DFT results

[PBEsol] CoGa₂Al₆(10-10) surface (P-62m), d_slab = 11.8 Å: surface energy per unit area = 1.07 J m⁻²
[r2SCAN] wurtzite InN (P63mc), P substituting for In, 1 in 24: energy of substitution = 0.18 eV